First-principles data

dinickel nitride (#123) | r2SCAN meta-GGA | compression modulus 248 GPa
Ca4AgZn3 (#166) | r2SCAN meta-GGA | CIE 1976 lightness 74 | colour parameter a* 2 | CIE b* -2 | chroma C* 3
SrFe4Al8 (I4/mmm) | r2SCAN meta-GGA | interband ε2 at 3 eV 17 | interband ε2 at 5 eV 11
double perovskite Tb2NiMnO6 | r2SCAN+U | K/μ 2.12 | longitudinal speed of sound 6.30 km s⁻¹ | vt 3.39 km s⁻¹ | average sound velocity 3.78 km s⁻¹ | Debye temperature 508 K | κL,min 1.5 W/(m K)
Ti3CuO (#63) | r2SCAN meta-GGA | C_abs/V of a small sphere in water (400–700 nm) 15 μm²/μm³ | C_abs/V of a small sphere in water (700–1350 nm) 4.1 μm²/μm³
Cs2Rb2RhO4 (C2/m) | r2SCAN meta-GGA | first-neighbor distance r(Rh–O) 1.92 Å | first-neighbor distance r(Rb–O) 2.88 Å | first-neighbor distance r(Cs–O) 2.94 Å
Mn3Cr3Sn2O16 (#8) | r2SCAN+U | width of the fully spin-polarized energy window below the VBM 1.03 eV | opposite-spin CBM relative to the overall CBM 1.55 eV
SrPt2Al2 (P4/nmm) | r2SCAN meta-GGA | resistivity × MFP, worst axis 32.1 ×10⁻¹⁶ Ω m²
Tl2HfO3 (#11) | r2SCAN+rVV10 | m* of holes at 2° from the normal to (001) 0.47 mₑ | effective hole mass parallel to b 1.7 mₑ | effective mass of holes at 2° to the a-axis 3.2 mₑ
RbNpV2O8 (#12) | r2SCAN shifted to the HSE06 gap | refractive index at 589 nm at 46° to the c axis 1.90 | nb(589 nm) 1.92 | refractive index at 589 nm for light polarized at 42° to a 1.93
HfRhIn (Cmcm) | r2SCAN meta-GGA | density of states at the Fermi energy including spin-orbit interaction 0.30 per eV per atom
FeP3 (#2) | r2SCAN meta-GGA | single-crystal elastic constant C24 -15.6 GPa | single-crystal elastic constant C25 4.1 GPa | single-crystal elastic constant C26 -35.9 GPa | single-crystal elastic constant C34 -0.1 GPa | single-crystal elastic constant C35 -20.6 GPa | single-crystal elastic constant C36 -0.8 GPa
Sc3Cu3Zn8 (Immm) | r2SCAN meta-GGA | first-neighbor distance r(Cu–Zn) 2.40 Å | closest Zn–Zn contact distance 2.42 Å | first-neighbor distance r(Sc–Cu) 2.86 Å | first-neighbor distance r(Sc–Zn) 2.91 Å
RbGdSiS4 (#62) | r2SCAN+rVV10 | n(Rb 4p) per atom summed over filled states 6.0 | centre of gravity of the occupied Rb 4p states with respect to the top of the valence band -10.03 eV | n(Gd 5d) per atom summed over filled states 1.7 | n(Gd 4f) per atom summed over filled states 7.1 | centre of gravity of the occupied Gd 4f states with respect to the top of the valence band -4.29 eV | n(Si 3p) per atom summed over filled states 2.2
Tl2TeO2F4 (C2/m) | HSE06 hybrid DFT | calculated direct band gap 4.38 eV | calculated band gap in the presence of spin-orbit coupling 4.02 eV | calculated minimum direct band gap with spin-orbit coupling 4.30 eV
MgTa4Ru5 (#123) | r2SCAN meta-GGA | C_abs/V of a small sphere in water (400–700 nm) 7.8 μm²/μm³ | C_abs/V of a small sphere in water (700–1350 nm) 5.1 μm²/μm³
RbMnP2O7 (#14) | r2SCAN+U | me* (DOS) 3.1 mₑ | effective conduction band density of states (300 K) 1.4e+20 cm⁻³ | energy separation to the next conduction band of the same spin 0.66 eV | mh 7.3 mₑ | valence band DOS mass 6.6 mₑ | VB effective density of states at 300 K 4.3e+20 cm⁻³
HfOsP (#189) | r2SCAN meta-GGA | n(Hf 5d) per atom summed over filled states 3.2 | occupied Hf 5d band centre relative to EF -3.58 eV | n(Os 5d) per atom summed over filled states 7.0 | occupied Os 5d band centre relative to EF -3.26 eV | n(P 3p) per atom summed over filled states 3.5 | occupied P 3p band centre relative to EF -5.73 eV
Nb3SIBr6 (#156) | r2SCAN+rVV10 | Bader volume averaged over Nb sites 14.0 Å3 | Bader volume averaged over S sites 25.6 Å3 | Bader volume averaged over I sites 35.6 Å3 | Bader volume averaged over Br sites 30.5 Å3
MnNiIrGa (#119) | r2SCAN meta-GGA | magnitude of the Mn spin magnetic moment with spin-orbit coupling 3.65 μB
KVOBr4 (C2) | r2SCAN+rVV10 | electron effective mass parallel to the layers 2.7 mₑ | me* (DOS) 5.2 mₑ | effective conduction band density of states (300 K) 3e+20 cm⁻³ | energy separation between the two lowest conduction bands 1.10 eV | mh 2.8 mₑ | in-plane hole mass 2.2 mₑ
MgCu5Zn2 (#123) | r2SCAN meta-GGA | resistivity × MFP, worst axis 8.11 ×10⁻¹⁶ Ω m²
AgSiTeO6 (#15) | r2SCAN meta-GGA | n(Te 5p) per atom summed over filled states 1.3 | centre of gravity of the occupied Te 5p states with respect to the top of the valence band -6.06 eV | n(O 2p) per atom summed over filled states 5.0 | centre of gravity of the occupied O 2p states with respect to the top of the valence band -3.37 eV
PbAu3O6 (C2/m) | HSE06 hybrid DFT | largest sphere-integrated Pb moment magnitude 0.15 μB | largest sphere-integrated O moment magnitude 0.13 μB
HfMnAs2 (#164) | r2SCAN meta-GGA | hyperbolic bandwidth 0.00 eV | avg. Im ε_inter for λ from 800 to 2500 nm 33
IrV2Se6 (#2) | HSE06 hybrid DFT | calculated band gap Eg 0.00 eV
ZnIBr2 (#1) | r2SCAN+rVV10 shifted to the HSE06 gap | refractive index at 589 nm at 58° to the c axis 1.89 | refractive index at 589 nm for light polarized at 19° to a 1.92 | refractive index at 589 nm for light polarized at 38° to b 2.74
NiMnSe4 (P2/m) | r2SCAN+rVV10 | D(EF) 0.31 per eV per atom
K2Y2PuS6 (#12) | r2SCAN+rVV10 shifted to the HSE06 gap | index of refraction at 589 nm almost perpendicular to the ab-plane 2.09 | refractive index at 589 nm for light polarized at 27° to a 2.36 | refractive index at 589 nm for light polarized at 27° to b 2.49
KAlPH (P63mc) | r2SCAN meta-GGA | valence-band hole effective mass within the ab plane 0.73 mₑ | c-axis hole effective mass 3.7 mₑ
Y2CoIrSi4 (Amm2) | r2SCAN meta-GGA | first-neighbor distance r(Co–Si) 2.20 Å | first-neighbor distance r(Ir–Si) 2.33 Å | first-neighbor distance r(Y–Si) 3.01 Å
La2IrPt3Sn4 (#115) | r2SCAN meta-GGA | real dielectric function ε1(633 nm) -0.17 | imaginary part of the relative permittivity at 633 nm 15